Computed values

Calculations on Au₂O₃ (gold(III) oxide) (Fdd2) (ε_[001] = +1.6%, uniaxial) with AM05 yield a conduction-band effective mass of 0.97 m₀.
With DFT-r2SCAN, we obtain for ScGaP₂O₈ (P4̄) (+2% (001) biaxial strain) a conduction-band effective mass of 0.67 m₀.
Calculations on ferroelectric LiNbO3 (R3c) (at 1.5 GPa) with DFT-PBE (remark: doubtful) yield a conduction-band effective mass of 1.09 m₀.
Calculations on SrMgS₂ (P4/mmm) (at the lattice parameters of SrMgSe₂) with DFT-r2SCAN yield a conduction-band effective mass of 0.21 m₀.
Calculations on delafossite copper tantalum nitride (R3̄m) (-1.6% (101̄0) biaxial strain) with DFT-PBE (remark: doubtful) yield a conduction-band effective mass of 0.38 m₀.
With SCAN, we obtain for ordered Sn₀.₅Ge₀.₅O (Pmc2₁) a conduction-band effective mass of 0.39 m₀.
Calculations on ordered Ge₀.₅Si₀.₅O₂ (C222₁) (ε_[001] = -1%, uniaxial) with DFT-PBEsol yield a conduction-band effective mass of 0.52 m₀.
With DFT-PBEsol, we obtain for CaSnO₃ (calcium stannate) (Pm3̄m) (at the lattice parameters of CaTiO₃) a conduction-band effective mass of 0.28 m₀.
With RPBE, we obtain for niningerite (magnesium sulfide) (+0.75% (111) biaxial strain) a conduction-band effective mass of 0.35 m₀.
With mBJ, we obtain for GeSiS₂Se₂ (C2) (ε_[001] = -0.5%, uniaxial) a conduction-band effective mass of 0.54 m₀.
Calculations on Li₂Nb₄O₁₁ (C2/m) (pressurized to 12 GPa) with PBE+D3(BJ) (remark: doubtful) yield a conduction-band effective mass of 1.07 m₀.
Calculations on CdZnIn₄O₈ (F4̄3m) (ε_[001] = +0.75%, uniaxial) with DFT-r2SCAN yield a conduction-band effective mass of 0.20 m₀.